Calculated properties

Compound	Symmetry	Theory	Remark	Energy of mixing from Sc4SbS2 and Sc4TaS2 in the Cmcm structure [meV/atom]
S₄SbSc₈Ta	Amm2	rev-vdW-DF2	doubtful: it includes the strain energy of another functional's geometry	-4.096